crystal & symmetry & system & functional & result \\
\hline
YbZnGe & P6₃mc & U: 5, valence: 2 & r2SCAN+U, with Yb²⁺ and U = 5 eV & position of the highest filled 4f level by r2SCAN+U -1.1 eV \\
YbRhH₃ & Pm3̄m & U: 5, valence: 2 & r2SCAN+U, with Yb²⁺ and U = 5 eV & position of the highest filled 4f level by r2SCAN+U -1.2 eV \\
YbNiH3 & Pm-3m & U: 5, valence: 2 & r2SCAN+U, with Yb²⁺ and U = 5 eV & position of the highest filled 4f level by r2SCAN+U -1.4 eV \\
Yb₂NiAg₂Zn₄ & Cm & U: 5, valence: 2 & r2SCAN+U, with Yb²⁺ and U = 5 eV & position of the highest filled 4f level by r2SCAN+U -1.2 eV \\
Nd₂Ti₂O₇ (neodymium dititanate) & P2₁ & U: 5, valence: 3 & r2SCAN+U, with Nd³⁺ and U = 5 eV & position of the highest filled 4f level by r2SCAN+U -2.0 eV; position of the lowest empty 4f level by r2SCAN+U 4.7 eV \\